compound; space group; case; theory; remark; result
glassy MgAl2O4; -; one H2 molecule, at one cell's bottleneck, in a ring of 2 Al, 2 Mg and 4 O atoms, centred 1.18 Å from the nearest atom of the undisturbed glass, closest contact H to Mg 1.86 Å; PBE0-D3(BJ) on r2SCAN+rVV10 geometries; "not checked against measurements; a learned potential made the glass; bonds of the glass change"; "bottleneck energy of the easiest permeation path through the glass, relative to the permeant in vacuum 1.45 eV; migration barrier from the lowest-energy site to the highest saddle point on the most favorable path through the glass 1.38 eV"
bare AlN(10-10); -; N atom (bonded to N, and to N of the surface) of intact adsorbed N2O, coverage 1.08 per nm²; r2SCAN ΔSCF on r2SCAN+rVV10 geometries; its lab check passed, but had no case like this; "N 1s core-level binding energy (CLBE, from the surface's pre-adsorption vacuum level, aligned to one measured peak) 404.91 eV; N 1s binding energy shift relative to the substrate peak 3.80 eV; initial-state N 1s chemical shift referenced to the substrate signal 3.15 eV; screening component of the substrate-referenced nitrogen 1s binding-energy shift 0.65 eV"
o-HfO2; Pca2_1; O-site C, O sublattice position coordinated by 4 Hf atoms, mean separation 2.18 Å, total spin magnetization 1 μB (charge state -1), 0 μB (charge state -2); DD-r2SCAN; such values missed their lab check; "PL band width W(0 K) for electron capture by the -1 state 0.50 eV; emission FWHM at 0 K for hole capture in charge state -2 0.49 eV"
hexagonal La2O3; P-3m1; F on O's site next to Zr on La's site, charge +1, spin 1/2, on the O site with 6 La at a mean 2.73 Å, about C1 symmetry, nucleus: La with 7 O at 2.34 to 2.78 Å, 6.39 Å from the atom with the most spin; HSE06 hybrid DFT; "hardly checked against measurements for such a metal; the isotropic part lacks core polarization"; "smallest-magnitude principal value of the HFC tensor A(¹³⁹La) 12.7 MHz; intermediate-magnitude principal value of the ¹³⁹La hyperfine tensor 13.3 MHz; lanthanum-139 principal hyperfine constant A_zz (largest in magnitude) 13.4 MHz"
α-Ge; -; vanadium substitutional, at the measured lattice, charge -1, spin 1, about Td symmetry, nucleus: Ge with 3 Ge at 2.44 Å and 1 V at 2.47 Å, 2.47 Å from the atom with the most spin, mean of 4 alike; HSE06 hybrid DFT; the isotropic part lacks core polarization; "germanium-73 hyperfine tensor eigenvalue closest to zero 25.4 MHz; ⁷³Ge principal hyperfine coupling constant of intermediate magnitude 25.4 MHz; principal ⁷³Ge HFCC of greatest magnitude 28.8 MHz"
the aqueous cleavage of the Si-N bond of Si(OSiH3)2(NH2)-NHSiH3 (a cluster model of silicon oxynitride) by HF with H3PO4; -; 3 further explicit waters, etchant at 1 mol/L, its parts already together, associative path; ωB97M-V/SMD//B3LYP-D4; this method missed its lab check; "Gibbs free energy of TS7 relative to separated reactants (Si–N cleavage, 25 °C) -24.5 kJ mol⁻¹; Gibbs free energy of the product complex relative to the separated reactants at 25 °C -75.9 kJ mol⁻¹"
single N atom adsorbed on Os(0001); -; -; transition-state theory on RPBE with r2SCAN+rVV10's prefactor; the same calculation in r2SCAN+rVV10 missed its lab check on barriers; "k_hop per path along the easiest direction (T = 25 °C) 0.0031 s⁻¹; k_hop per path along the easiest direction (T = 100 °C) 4.2 s⁻¹; k_hop per path along the easiest direction (T = 250 °C) 16000 s⁻¹; k_hop per path along the easiest direction (T = 400 °C) 1.5e+06 s⁻¹"
a-In–Ga–Zn–O with cation ratio In:Ga:Zn = 1:1:4; -; "In atom (bonded to 5 O; to 4 O without the defect; 3.18 Å from the defect) at an O vacancy holding one H (charge +1; as H on metal; the missing O was bonded to 1 In and 2 Zn; nearest metals Zn at 1.7 Å, Zn at 1.7 Å, Zn at 2.8 Å, In at 3.0 Å and In at 3.3 Å)"; r2SCAN meta-GGA; "such values missed their lab check, which had only other elements; a learned potential made the glass; includes a lasting rearrangement of the glass"; "QCC C_Q for In-115 223 MHz; η_Q 0.49"
glassy SnO2; -; reaction Sn-O + NH3 → Sn-NH2 + H-O of one molecule with one Sn-O bond, a single typical 2.06 Å bond between the attacked Sn (bound to 5 O) and the leaving O (bound to 3 Sn, angles to the bond 119° and 131°); r2SCAN+rVV10; "this method missed its lab check on reaction energies; a learned potential made the glass; other bonds change too; the search is unsure in glasses with a metal"; "change in Gibbs free energy on reaction at 1 bar per gaseous species and 25 °C 2.59 eV; change in Gibbs free energy on reaction at 1 bar per gaseous species and 400 °C 3.27 eV; change in Gibbs free energy on reaction at 1 bar per gaseous species and 900 °C 4.14 eV"
amorphous In-Zn oxide (In:Zn = 1:5); -; "Zn atom (bonded to 5 O; 3.96 Å from the defect) at an O vacancy (charge 0; the missing O was bonded to 4 Zn; nearest metals Zn at 1.7 Å, Zn at 1.7 Å, Zn at 1.8 Å, Zn at 2.4 Å and Zn at 3.2 Å)"; HSE06 on r2SCAN geometries; "such values missed their lab check; a learned potential made the glass; the sign means little, as η is near 1"; ⁶⁷Zn quadrupolar coupling constant C_Q 21.8 MHz
splitting of surface-bound SiHCl2 into surface-bound SiCl2 and one hydrogen adatom on the nickel/silicon-terminated (010) face of NiSi (b the shortest axis, c the longest); -; -; harmonic transition-state theory on r2SCAN+rVV10//rev-vdW-DF2; the same calculation in rev-vdW-DF2 missed its lab check on barriers; "base-10 logarithm of the forward reaction rate constant in s⁻¹ at 200 °C 9.0; base-10 logarithm of the forward reaction rate constant in s⁻¹ at 300 °C 9.9; base-10 logarithm of the forward reaction rate constant in s⁻¹ at 400 °C 10.4; common logarithm of the rate constant of the back reaction in s⁻¹ per site, at 300 °C and unit coverages 3.0"
interstitial H in non-crystalline In-W oxide of metal ratio In:W = 5:1; -; independent structural model 4 with 165 atoms; HSE06 (relaxed in HSE06) + transition-state theory with r2SCAN prefactors; "a learned potential made the glass; the activation energy is too high, to judge by measurements on In-Ga-Zn oxides"; "base-10 logarithm of the defect diffusivity in cm²/s at 100 °C, Fermi energy at the conduction band edge, with trapping at charge -1 -19.1; base-10 logarithm of the defect diffusivity in cm²/s at 200 °C, Fermi energy at the conduction band edge, with trapping at charge -1 -15.4; base-10 logarithm of the defect diffusivity in cm²/s at 300 °C, Fermi energy at the conduction band edge, with trapping at charge -1 -13.0; base-10 logarithm of the defect diffusivity in cm²/s at 400 °C, Fermi energy at the conduction band edge, with trapping at charge -1 -11.2"
NbB2; P6/mmm; Sc diffusion by exchange with a vacancy, occupying the Nb lattice site, associated with a missing Nb atom; r2SCAN meta-GGA; "not checked against measurements; the ideal crystal is unstable in this method"; solute–vacancy binding energy (positive = attractive) 0.02 eV
gas-phase dissociative electron attachment e⁻ + LaH(NEtMe)2 → LaH(NEtMe)⁻ + NEtMe; -; -; B2GP-PLYP-D3(BJ)//ωB97X-D3(BJ); not checked against measurements; 0 K thermochemical threshold energy 2.96 eV
polar orthorhombic (Pca21) HfO2 with Ba on 3.12% of the cation sites and Ta on 6.25% of the cation sites; -; stress-free, one quasi-random Hf29Ta2BaO64 cell; r2SCAN+rVV10; -; "mean Z* of Ta 6.20 e; mean Z* of Hf 5.22 e; mean Z* of Ba 2.92 e; mean Z* of O -2.61 e"
InP; F-43m; Cu interstitial at the In core of the perfect 60° dislocation, Burgers vector 1/2⟨110⟩, line along ⟨110⟩, glide plane (111), core structure: glide set, with a 5/7 ring and a single period, one defect per 16.7 Å of line; dielectric-dependent r2SCAN hybrid on r2SCAN geometries; "the same calculation in r2SCAN missed its lab check in Si; includes the potential of a charged line, which depends on the cell"; binding energy to the dislocation in charge state +1 (positive = attractive) 0.12 eV
grain-boundary diffusion of Pd along the (10-12)[1-210] symmetric tilt boundary of hcp Ru; -; -; r2SCAN meta-GGA; this method missed its lab check; "Pd_Ru–V_Ru pair migration barrier along [1-210] 2.62 eV; Pd_Ru–V_Ru pair migration barrier along [10-1-1] 2.95 eV"
sphalerite (ZnS); -; S-site N, charge -1, atom: S with 4 Zn at 2.32 to 2.42 Å, 3.7 Å from the defect; r2SCAN ΔSCF; such values missed their lab check, which had only other elements; "S 2p core-level binding energy shift from the defect-free crystal -0.48 eV; initial-state component of the sulfur 2p XPS chemical shift, referenced to the defect-free host -0.46 eV; core-hole screening component of the sulfur 2p XPS chemical shift vs. the defect-free crystal -0.02 eV"
a 4-atom Ta cluster on bare NiAl(110); -; lowest form found, unreacted with the surface; r2SCAN+rVV10; this method missed its lab check; "average adatom–adatom binding energy per atom of the cluster, isolated-adatom reference (positive = attractive) 1.19 eV; ΔE for detaching one adatom to infinite separation on the surface 1.89 eV; E_form per atom (vs. bulk metal) 1.81 eV; cluster binding energy per atom with respect to atoms in vacuum (> 0 if bound) 6.49 eV; E_2 + E_2 − E_N (adsorbed clusters, N the total number of atoms) 3.19 eV"
glassy La2Si2O7; -; one Kr atom, deepest energy well in a single cell, centered 2.61 Å from the closest atom of the undisturbed matrix, with a closest contact of 2.85 Å between Kr and O; r2SCAN+rVV10; "not checked against measurements; a learned potential made the glass"; "incorporation energy E_inc (free-gas reference, negative means bound) 0.37 eV; zero-point correction to the dissolution energy 0.02 eV"
Si(001)–Si2N2O interface; -; "Si atom (bonded to 3 N at 1.64 to 1.85 Å and 1 O at 1.66 Å; 0.0 Å from the defect's centre; 3.6 Å into the amorphous Si2N2O from the interface) at a Si dangling bond (backed by two N and one O) (charge +1; 3.6 Å into the amorphous Si2N2O from the interface) in a stack"; HSE06 ΔSCF; "atoms' shifts narrowly missed their lab check; one small model of the interface; the frozen core made Si's shifts 12% too large in test molecules"; Si 2p binding energy shift with respect to the same atom without the defect 1.57 eV
Hf_i in amorphous Si3N4; -; charge 0 e, most stable site in each amorphous cell, cell-averaged; PBEsol on r2SCAN geometries; "not checked against measurements; a learned potential made the glass; the guest binds to a flaw of the glass in some cells; this method may prefer other sites"; "E_sol vs. bulk Hf -0.58 eV; insertion energy relative to an isolated Hf atom -7.64 eV"
an extra Ti atom in silicon-rich hydrogenated amorphous silicon nitride (SiN:H) with 13% H; -; charge 0, mean over cells; r2SCAN meta-GGA; "not checked against measurements; the glass is a bond-switching model; an electronic state is unsure; a lower path may be missing"; E_m for migration 10 Å away from the lowest-energy site 3.35 eV
clean Ni(111) single-crystal surface; -; ordered monolayer of the carboxylic acid C13H26O2 (R-COOH → RCOO* + ½ H2, R = dodecyl), areal density 5.5 nm⁻², 2-molecule supercell; rev-vdW-DF2; -; "N_gauche in the tails 0 per cell; average number of bonds between adsorbate and surface, N_b 2 per molecule; average length of the bonds between the molecule's oxygen and surface nickel 1.94 Å"